According to PW91, Hg1 Pb1 Te2 in R3m, #160 has a calculated Eg of 0.46 eV.

At the GGA-PBE level, Bi3 Se4 in R-3m, #166 shows a calculated Eg of 0.00 eV.

At the PBE0@PBE level, the (010) facet of Al1 As2 Ga1 in Pmc2_1, #26 (20.8 Å film) shows a calculated Eg of 2.50 eV.

According to PBE0@PBE, the (010) facet of Li1 Sb1 Sr1 in Pnma, #62 (7.1 Å film) has a calculated Eg of 2.41 eV.